First-principles data

ReCrSrO6 (P312, no. 149), temperature: 300, mass of: Re, mass: 52.0
functional: Boltzmann equation in r²SCAN, with Re's mass set to 52
mean relative phonon linewidth at 300 K (BTE, r2SCAN, one element's mass changed): 1.78 %
share of κ_lat due to interband phonon tunnelling at 300 K (r2SCAN, Boltzmann equation, mass substitution on one element): 4.86 %
Γ_4ph/Γ_total of heat-carrying phonons at 300 K (r2SCAN, BTE, mass of one element changed): 7.6 %
phonon mean free path at 50% cumulative lattice thermal conductivity at 300 K (BTE, r2SCAN, one element's mass changed): 16.4 nm

VMg2O3 (P-3m1, no. 164), temperature: 300, mass of: O, mass: 21.9
functional: Boltzmann equation in r²SCAN, with O's mass set to 21.9
mean relative phonon linewidth at 300 K (BTE, r2SCAN, one element's mass changed): 0.45 %
share of κ_lat due to interband phonon tunnelling at 300 K (r2SCAN, Boltzmann equation, mass substitution on one element): 0.83 %
Γ_4ph/Γ_total of heat-carrying phonons at 300 K (r2SCAN, BTE, mass of one element changed): 11.2 %
phonon mean free path at 50% cumulative lattice thermal conductivity at 300 K (BTE, r2SCAN, one element's mass changed): 27.6 nm

Y2SiSe (I4_1/amd, no. 141), temperature: 300, mass of: Se, mass: 32.0
functional: Boltzmann equation in r²SCAN, with Se's mass set to 32
mean relative phonon linewidth at 300 K (BTE, r2SCAN, one element's mass changed): 0.65 %
share of κ_lat due to interband phonon tunnelling at 300 K (r2SCAN, Boltzmann equation, mass substitution on one element): 0.89 %
Γ_4ph/Γ_total of heat-carrying phonons at 300 K (r2SCAN, BTE, mass of one element changed): 6.7 %
phonon mean free path at 50% cumulative lattice thermal conductivity at 300 K (BTE, r2SCAN, one element's mass changed): 70.0 nm

Hg2Ge2AsP3 (C2, no. 5), temperature: 300, mass of: Hg, mass: 112.4
functional: Boltzmann equation in r²SCAN, with Hg's mass set to 112.4
mean relative phonon linewidth at 300 K (BTE, r2SCAN, one element's mass changed): 1.78 %
share of κ_lat due to interband phonon tunnelling at 300 K (r2SCAN, Boltzmann equation, mass substitution on one element): 2.36 %
Γ_4ph/Γ_total of heat-carrying phonons at 300 K (r2SCAN, BTE, mass of one element changed): 19.8 %
phonon mean free path at 50% cumulative lattice thermal conductivity at 300 K (BTE, r2SCAN, one element's mass changed): 77.1 nm

AuLa5Te4 (I4/m, no. 87), temperature: 300, mass of: Te, mass: 64.0
functional: Boltzmann equation in r²SCAN+rVV10, with Te's mass set to 64
mean relative phonon linewidth at 300 K (BTE, r2SCAN, one element's mass changed): 0.74 %
share of κ_lat due to interband phonon tunnelling at 300 K (r2SCAN, Boltzmann equation, mass substitution on one element): 1.48 %
Γ_4ph/Γ_total of heat-carrying phonons at 300 K (r2SCAN, BTE, mass of one element changed): 13.8 %
phonon mean free path at 50% cumulative lattice thermal conductivity at 300 K (BTE, r2SCAN, one element's mass changed): 55.2 nm

SnGd2I2 (R-3m, no. 166), temperature: 300, mass of: Sn, mass: 12.0
functional: Boltzmann equation in r²SCAN+rVV10, with Sn's mass set to 12
mean relative phonon linewidth at 300 K (BTE, r2SCAN, one element's mass changed): 1.10 %
share of κ_lat due to interband phonon tunnelling at 300 K (r2SCAN, Boltzmann equation, mass substitution on one element): 1.39 %
Γ_4ph/Γ_total of heat-carrying phonons at 300 K (r2SCAN, BTE, mass of one element changed): 14.0 %
phonon mean free path at 50% cumulative lattice thermal conductivity at 300 K (BTE, r2SCAN, one element's mass changed): 31.7 nm

Pt2Gd7Te2 (Imm2, no. 44), temperature: 300, mass of: Pt, mass: 12.0
functional: Boltzmann equation in r²SCAN, with Pt's mass set to 12
mean relative phonon linewidth at 300 K (BTE, r2SCAN, one element's mass changed): 2.46 %
share of κ_lat due to interband phonon tunnelling at 300 K (r2SCAN, Boltzmann equation, mass substitution on one element): 7.90 %
Γ_4ph/Γ_total of heat-carrying phonons at 300 K (r2SCAN, BTE, mass of one element changed): 10.8 %
phonon mean free path at 50% cumulative lattice thermal conductivity at 300 K (BTE, r2SCAN, one element's mass changed): 21.4 nm

MnMgTe2 (P-4m2, no. 115), temperature: 300, mass of: Mg, mass: 65.4
functional: Boltzmann equation in r²SCAN+rVV10, with Mg's mass set to 65.4
mean relative phonon linewidth at 300 K (BTE, r2SCAN, one element's mass changed): 1.10 %
share of κ_lat due to interband phonon tunnelling at 300 K (r2SCAN, Boltzmann equation, mass substitution on one element): 1.00 %
Γ_4ph/Γ_total of heat-carrying phonons at 300 K (r2SCAN, BTE, mass of one element changed): 31.0 %
phonon mean free path at 50% cumulative lattice thermal conductivity at 300 K (BTE, r2SCAN, one element's mass changed): 166.8 nm